Simulation summary

| Crystal | System | Method | Remark | Result |
|---|---|---|---|---|
| NO(ads) on RuAl(110) with Al/Ru termination | - | RPBE//rev-vdW-DF2 | the same calculation in rev-vdW-DF2 missed its lab check | adsorption energy (negative if bound) -2.42 eV; formation energy (against NH3(g), H2O(g) and H2(g)) 1.68 eV |
| SiH4 adsorbed on the Si-terminated (111) face of NiSi2 after preadsorption of 5.2 CH2CHCH2 species per nm² | periodic surface cell of 1.15 square nanometres | optB88-vdW//rev-vdW-DF2 | the same calculation in rev-vdW-DF2 missed its lab check on clean surfaces; the surface itself rearranges; the layer has a lower arrangement that the search missed; the search may have missed a lower arrangement of the layer | adsorption energy (negative if bound) -0.33 eV; change in adsorption energy from the clean surface (positive if weaker) -0.07 eV |
| Si(OEt)4 adsorbed on hydroxylated wurtzite ZnO(0001), with 5.6 bridging OH per nm² | coverage 0.92 × 10¹⁴ cm⁻², molecular state | HSE06-D3//r²SCAN+rVV10 | not checked against measurements; the slab has an unscreened polarization field; a bond of the surface opens | adsorption energy (negative if bound) -2.19 eV |
| acetic acid on the clean NiO(100) surface | coverage 0.73 × 10¹⁴ cm⁻², molecular state | r²SCAN+rVV10 | not checked against measurements; no Hubbard U; at best metastable, as a reacted form is lower in r2SCAN+rVV10 | adsorption energy (negative if bound) -1.29 eV |
| Zr(NMe2)4 (TDMAZ) adsorbed on the pristine Pt(111) surface | coverage 0.94 × 10¹⁴ cm⁻², molecular state | rev-vdW-DF2 | the same calculation in r2SCAN+rVV10 missed its lab check | adsorption energy (negative if bound) -3.60 eV |
| Hf(NMe2)4 adsorbed on hydroxylated monoclinic ZrO2(001), with 7.5 bridging OH per nm² | coverage 0.93 × 10¹⁴ cm⁻², molecular state | rev-vdW-DF2//r²SCAN+rVV10 | not checked against measurements; at best metastable, as a reacted form is lower in r2SCAN+rVV10 | adsorption energy (negative if bound) -1.67 eV |
| atomic I adsorbed on Ir(111) precovered with 3.1 acac per nm² | 1.61 nm² cell, acac: acetylacetonate | optB88-vdW//rev-vdW-DF2 | the same calculation in rev-vdW-DF2 missed its lab check on clean surfaces; the layer has a lower arrangement that the search missed; the search may have missed a lower arrangement of the layer | adsorption energy (negative if bound) -2.45 eV |
| Mo(C6H6)2 adsorbed on Si-terminated tetragonal MoSi2(112) precovered with 4.8 CH3 per nm² | periodic surface cell of 1.65 square nanometres | r²SCAN+rVV10//rev-vdW-DF2 | the same calculation in rev-vdW-DF2 missed its lab check on clean surfaces | adsorption energy (negative if bound) -0.65 eV; change in adsorption energy from the clean surface (positive if weaker) 0.46 eV |
| Ni(111) with adsorbed SiCl4 | - | r²SCAN+rVV10//rev-vdW-DF2 | the same calculation in rev-vdW-DF2 missed its lab check | adsorption energy (negative if bound) -0.57 eV; formation energy (against HCl(g), SiH4(g) and H2(g)) -3.89 eV |
| RuO4 on Si-precovered Ru(10-15) (5.9 Si/nm²) | periodic surface cell of 1.35 square nanometres | optB88-vdW//rev-vdW-DF2 | the same calculation in rev-vdW-DF2 missed its lab check on clean surfaces | adsorption energy (negative if bound) -6.69 eV |
| AlI3 adsorbed on the Al-terminated (110) face of Al3Ti after preadsorption of 3.6 CH3CH(CH3)O species per nm² | periodic surface cell of 1.4 square nanometres | RPBE//rev-vdW-DF2 | the same calculation in rev-vdW-DF2 missed its lab check on clean surfaces; the layer rearranges into a higher form than its reference, and a lower one may exist; an adsorbed state may be short-lived; it may split as it lands | adsorption energy (negative if bound) 1.82 eV; change in adsorption energy from the clean surface (positive if weaker) 3.17 eV |
| Hf(NMe2)4 adsorbed on Ge(111), with one H on each top Ge atom | coverage 0.80 × 10¹⁴ cm⁻², molecular state | r²SCAN+rVV10 | not checked against measurements | adsorption energy (negative if bound) -0.60 eV |
| NH2 adsorbed on clean zinc-blende ZnS(110) | coverage 0.82 × 10¹⁴ cm⁻², molecular state | ωB97M-V//r²SCAN+rVV10 | the same calculation in r2SCAN+rVV10 missed its lab check | adsorption energy (negative if bound) -1.07 eV |
| CuI on Al-terminated θ-CuAl2(001) with 3.4 preadsorbed CH3CH(CH2)CH3 per nm² | periodic surface cell of 1.46 square nanometres | RPBE//rev-vdW-DF2 | the same calculation in rev-vdW-DF2 missed its lab check on clean surfaces; the surface itself rearranges | adsorption energy (negative if bound) -2.11 eV; change in adsorption energy from the clean surface (positive if weaker) 0.44 eV |
| MoF5 adsorbed on Si-terminated Mo3Si(110) precovered with 5.9 CH3 per nm² | 1.35 nm² cell | optB88-vdW//rev-vdW-DF2 | the same calculation in rev-vdW-DF2 missed its lab check on clean surfaces; the layer rearranges into a higher form than its reference, and a lower one may exist | adsorption energy (negative if bound) -2.13 eV |
| HCOOH adsorbed on bare In0.5Ga0.5As(110) | coverage 0.69 per nm², intact | r²SCAN+rVV10 | this method missed its lab check; the alloy is an ordered stand-in | adsorption energy (negative if bound) -0.91 eV |
| CH2CCH2/SiCl-covered δ-Ni2Si(100) (b < a < c, Ni-terminated, 8.6 SiCl/nm²) | periodic surface cell of 1.05 square nanometres | r²SCAN+rVV10//rev-vdW-DF2 | the same calculation in rev-vdW-DF2 missed its lab check on clean surfaces; the layer has a lower arrangement that the search missed | adsorption energy (negative if bound) -0.24 eV |
| AlH2F on the Al-terminated (10-11) surface of Ni2Al3 | - | RPBE//rev-vdW-DF2 | the same calculation in rev-vdW-DF2 missed its lab check | adsorption energy (negative if bound) -1.86 eV; formation energy (against Al(s), HF(g) and H2(g)) -2.28 eV |
| HCl on Cl-precovered Mo(321) (7.2 Cl/nm²) | periodic surface cell of 1.11 square nanometres | optB88-vdW//rev-vdW-DF2 | the same calculation in rev-vdW-DF2 missed its lab check on clean surfaces | adsorption energy (negative if bound) -0.29 eV |
| EtSH adsorbed on hydroxylated α-Al2O3(1-102), with 4.1 terminal OH and 4.1 bridging OH per nm² | coverage 0.82 × 10¹⁴ cm⁻², molecular state | rev-vdW-DF2//r²SCAN+rVV10 | not checked against measurements; at best metastable, as a reacted form is lower in r2SCAN+rVV10 | adsorption energy (negative if bound) -1.02 eV |
| AlN(10-10) with one OH on each top Al and one H on each top N, with adsorbed CF2 | coverage 1.08 × 10¹⁴ cm⁻², molecular state | ωB97M-V//r²SCAN+rVV10 | not checked against measurements; the surface is metastable, as it has a lower form; at best metastable, as a reacted form is lower in r2SCAN+rVV10 | adsorption energy (negative if bound) -0.23 eV |
| atomic F on Si-terminated TaSi2(10-12) with 15.7 Si per nm² preadsorbed | periodic surface cell of 1.53 square nanometres | RPBE//rev-vdW-DF2 | the same calculation in rev-vdW-DF2 missed its lab check on clean surfaces; the layer has a lower arrangement that the search missed; the layer is metastable | adsorption energy (negative if bound) -5.10 eV |
| Al(CH3)3 on Al/Sc-terminated Al3Sc(111) in the presence of preadsorbed iodine (5.2 × 10¹⁴ atoms/cm²) | periodic surface cell of 1.16 square nanometres | optB88-vdW//rev-vdW-DF2 | the same calculation in rev-vdW-DF2 missed its lab check on clean surfaces | adsorption energy (negative if bound) -0.68 eV |
| adsorbed SiH2I2 on the mixed Ru/Si-terminated (110) surface of CsCl-type RuSi with a precoverage of 12.3 O atoms per nm² | periodic surface cell of 0.97 square nanometres | r²SCAN+rVV10//rev-vdW-DF2 | the same calculation in rev-vdW-DF2 missed its lab check on clean surfaces; the surface itself rearranges; the layer rearranges into a lower form than its reference; it may split as it lands; the search may have missed a lower arrangement of the layer; may include a further rebuilding of the surface | adsorption energy (negative if bound) -0.67 eV |